[LDA] Pd6Ge2Si [P-62m, no. 189], ordered P-62m structure with 50% unlike-atom pairs: calculated band-gap energy = 0.00 eV
[optB86b-vdW] ordered W0.5Mo0.5N [Pmm2, no. 25]: calculated band-gap energy = 0.00 eV
[r2SCAN+D3(BJ)] AgInCl4 [C2/m]: calculated band-gap energy = 2.23 eV
[HSE06@PBE] GaAlNP [Cm, no. 8], under biaxial strain of -1% in the (010) plane: calculated band-gap energy = 1.07 eV
[revPBE+D3(BJ)] InB3N3Sb [Pmm2, no. 25], at a pressure of 8 GPa: calculated band-gap energy = 0.00 eV
[optB88-vdW] HfSn3O8 [I-42m, no. 121], at a pressure of 10 GPa: calculated band-gap energy = 2.27 eV
[HSE06@PBE] In2GaAlO6 [R3, no. 146]: calculated band-gap energy = 3.76 eV
[WC] Sr2HfZrO6 [P4/mmm, no. 123], at a pressure of 5 GPa: calculated band-gap energy = 3.46 eV
[PBEsol] InSc3O6 [R3, no. 146]: calculated band-gap energy = 3.91 eV
[HSE06@PBE] CuPt-ordered In0.5Ga0.5P [R3m, no. 160], at a pressure of 4.5 GPa: calculated band-gap energy = 1.78 eV [expt.: In0.5Ga0.5P (CuPt-ordered, R3m) at ambient pressure: band gap = 1.85 eV (298 K, ordered alloy, smallest gap observed)]
[r2SCAN] β-silver telluride, under biaxial strain of -1.5% in the (001) plane: calculated band-gap energy = 0.00 eV [expt.: unstrained Ag2Te (α, monoclinic, P21/c): band gap = 0.1 eV]
[r2SCAN] MgH2O2, sheet: calculated band-gap energy = 4.05 eV
[r2SCAN] Nb3Ta3PtAl [R3, no. 146], under biaxial strain of +0.75% in the (0001) plane: calculated band-gap energy = 0.00 eV
[PBE0] In3P2As [P3m1, no. 156], under biaxial strain of -2% in the (0001) plane: calculated band-gap energy = 1.80 eV
[PBEsol] manganese sulfide [I-4m2, no. 119], under biaxial strain of -2% in the (001) plane: calculated band-gap energy = 0.64 eV
[RPBE] hafnium silicate [I41/a, no. 88], cell parameters taken from HfGeO4: calculated band-gap energy = 4.44 eV [expt.: unstrained HfSiO4 (amorphous): band gap = 6.0 eV]
[revPBE+D3] α-cesium chloride, under biaxial strain of +1% in the (111) plane: calculated band-gap energy = 5.11 eV [expt.: unstrained CsCl (Pm-3m): band gap = 8.3 eV]
[PBE] YSc2InN4 [I4/mmm, no. 139]: calculated band-gap energy = 0.67 eV
[r2SCAN+D3(BJ)] wurtzite aluminum arsenide [P63mc, no. 186], cell parameters taken from GaAs: calculated band-gap energy = 2.13 eV [expt.: unstrained AlAs (zincblende): band gap = 2.23 eV (indirect, X valley)]
[HSE06@PBE] berlinite aluminum phosphate: calculated band-gap energy = 7.46 eV [expt.: AlPO4 (phase not stated): optical gap = 8.1 eV]
[PBE] Fe5TiO8 [R-3m, no. 166] (remark: not the ground state): calculated band-gap energy = 0.00 eV
[rev-vdW-DF2] KLiTa2O6 [R3, no. 146], under biaxial strain of -1.2% in the (0001) plane: calculated band-gap energy = 2.89 eV
[GW (G₀W₀@PBE)] SnSi3 [P-4m2], +2.25% uniaxial strain along [110]: calculated band-gap energy = 0.57 eV
[PBE0@PBE] Lu2AsPO8 [I-4m2, no. 119], under biaxial strain of +1.6% in the (100) plane: calculated band-gap energy = 6.87 eV
[PBE+D3(BJ)] ordered Cd0.5Zn0.5Cl2 [C2/m, no. 12]: calculated band-gap energy = 3.67 eV
[GLLB-SC] BiSbTe3, sheet, +3.2% biaxial strain in its plane: calculated band-gap energy = 1.07 eV
[rev-vdW-DF2] Ge2BiScO5 [P3m1, no. 156]: calculated band-gap energy = 0.00 eV
[HSE06@PBE] W2MoO9 [Cmmm, no. 65], +2.25% biaxial (001) strain at constant perpendicular cell length: calculated band-gap energy = 1.80 eV
[PBE] ZnSnO2 [P4mm, no. 99]: calculated band-gap energy = 1.49 eV
[r2SCAN] Zn4Ta2O9 [P-3c1], -1.5% biaxial strain in the (0001) plane, other dimensions held: calculated band-gap energy = 3.64 eV
[LDA] Ni2AuSn [P4/mmm, no. 123], under biaxial strain of +2.4% in the (001) plane: calculated band-gap energy = 0.00 eV
[HSE06@PBE] PbB2GeO6 [R-3, no. 148], under biaxial strain of +3% in the (0001) plane: calculated band-gap energy = 4.84 eV